Calculated properties

| crystal | space group | system | functional | change in volume [%] |
|---|---|---|---|---|
| molybdenum aluminum oxide MoAlO2 | R-3m | under 12 GPa | DFT-r2SCAN | -4.936 |